Pt<sub>7</sub>NiV (P312, #149) by r2SCAN → maximum on-site magnetic moment 1.39 μB, μ<sub>0M</sub> 0.04 T, spin polarization ratio at the Fermi energy (absolute value) 48 %
Co<sub>3</sub>La (C2/m, #12) by r2SCAN → maximum on-site magnetic moment 1.87 μB, μ<sub>0M</sub> 0.73 T, spin polarization ratio at the Fermi energy (absolute value) 34 %, ferromagnetic stabilization energy relative to the lowest competing magnetic order 16 meV per magnetic atom
NpOS (P4/nmm) by r2SCAN → maximum on-site magnetic moment 2.70 μB, μ<sub>0M</sub> 0.71 T, spin polarization ratio at the Fermi energy (absolute value) 100 %, ferromagnetic stabilization energy relative to the lowest competing magnetic order 4 meV per magnetic atom
PtIrBa<sub>2</sub> (P-3m1, #164) by r2SCAN (remark: the magnetic order is undecided) → maximum on-site magnetic moment 0.27 μB, μ<sub>0M</sub> 0.03 T, spin polarization ratio at the Fermi energy (absolute value) 27 %, ferromagnetic stabilization energy relative to the lowest competing magnetic order -0.4 meV per magnetic atom